DFT results

Formula & Symmetry & System & Method & Remark & Result \\
\hline
Th7Te12 & P-6 & - & hybrid DFT (HSE06) & - & electronic DOS in a window of about ±0.4 eV centered on the Fermi energy 0.254 states/eV per atom \\
Ag4CuIn & P3m1, trigonal & neutral Ag vacancy (V(Ag)) (site 4 of 4), 24-atom simulation cell & DFT (PBEsol) & - & electronic DOS in a window of about ±0.4 eV centered on the Fermi energy 0.293 states/eV per atom \\
elpasolite Rb2NaCuF6 & - & Au substitutional on Cu (Au(Cu)), 1-in-4 replacement & DFT (PBEsol) & - & net magnetic moment of the simulation cell (spin only) 4 μ_B; highest spin moment of any atom 1.093 μ_B \\
Co2Ni7 & - & (11-20) thin film, approx. thickness: 8 Å, orientation: {211} (parent cubic basis), substitution: Cu for outermost Ni & hybrid DFT (HSE06) & - & computed energy gap 0.0 eV \\
RuRh & - & (10-11) thin film, t_film ≈ 9 Å, surface ∥ parent {20-21}_hex, Pt replacing the outermost Rh & DFT (r2SCAN) & - & electronic DOS in a window of about ±0.2 eV centered on the Fermi energy 1.181 states/eV per atom \\
ScTeI & P3m1, trigonal & isolated sheet, number of layers: 1 & rVV10 & doubtful & ionization potential 5.2 eV \\
LaPtAs & P63/mmc & - & rev-vdW-DF2 & - & electronic DOS in a window of about ±0.4 eV centered on the Fermi energy 0.344 states/eV per atom \\
Ba2Ag2CoO2Se2 & I4/mmm, tetragonal & (100) surface plane, 8.1 Å thick film & DFT (PBEsol) & - & E_surf 0.8 J m-2 \\
BaNbNiAs2 & I-4m2, tetragonal & neutral As vacancy (V(As)), 25-atom supercell, referenced to the pure elements & DFT (r2SCAN) & - & energy of formation 3.2 eV \\
Nb4Ru5Ir & P-1, triclinic & (001) surface plane, 12.2 Å thick film & DFT (PBEsol) & - & work function φ 4.1 eV \\
Ca3PtGa3Sn2 & P-62m & (10-10) surface, 6.2 Å film & PET-MAD-S 1.6 (machine-learned potential) & - & E_surf 0.8 J m-2 \\
ThRhSb & F-43m & (110) surface, 7.0 Å film & DFT (PBEsol) & - & computed energy gap 0.0 eV \\
Cd5SeTe4 & I-4m2, tetragonal & P substitutional on Te (P(Te)) (site 2 of 2), 1-in-12 replacement & hybrid DFT (HSE06) & doubtful: it includes the strain energy of another functional's geometry & substitution energy E_sub 2.2 eV \\
AuSnSbTe3 & P21/m, monoclinic & (010) surface plane, 8.6 Å thick film & vdW-DF2 & - & EA 4.2 eV \\
Ca2LaAlN & P4/mmm, tetragonal & neutral La-on-Ca antisite (La(Ca)), 30-atom simulation cell & HSE12 & - & electronic DOS in a window of about ±0.4 eV centered on the Fermi energy 0.508 states/eV per atom \\
Ti5CN4 & I4/mmm, tetragonal & (110) surface plane, 8.4 Å thick film & DFT (r2SCAN) & - & work function φ 2.9 eV \\
CaMg2Au2 & I4/mmm, tetragonal & - & r2SCAN+SOC & - & electronic DOS in a window of about ±0.4 eV centered on the Fermi energy 0.406 states/eV per atom \\
Pb3SnSe3Te & P4mm, tetragonal & (110) surface plane, 15.7 Å thick film & WC & - & ionization potential 4.1 eV \\
Ti2Co2Ni2GaAl & P-4m2, tetragonal & neutral Ti vacancy (V(Ti)) (site 2 of 2), 32-atom simulation cell & DFT (r2SCAN) & - & electronic DOS in a window of about ±0.4 eV centered on the Fermi energy 0.351 states/eV per atom; DOS spin polarization near EF 58.46 %; net magnetic moment of the simulation cell (spin only) 12 μ_B; highest spin moment of any atom 1.365 μ_B \\
MgCdS2 & Pmc21, orthorhombic & (010) surface plane, 14.1 Å thick film & DFT (LDA) & - & computed energy gap 2.1 eV \\
BaCaZnIn & F-43m, cubic & (110) surface plane, 11.1 Å thick film & hybrid DFT (HSE06) & - & work function φ 2.8 eV \\
chalcopyrite silver aluminum sulfide & - & Ni substitutional on Al (Ni(Al)), 1-in-10 replacement & DFT (PBEsol) & - & net magnetic moment of the simulation cell (spin only) 3 μ_B; highest spin moment of any atom 1.286 μ_B \\
Hf2Ag7Au & Amm2, orthorhombic & - & PET-MAD-S 1.6 (machine-learned potential) & - & average volume per atom 18 A^3/atom \\
RbMn4CrS8 & Cm, monoclinic & - & SevenNet-l3i5 (machine-learned potential) & - & average volume per atom 18 A^3/atom \\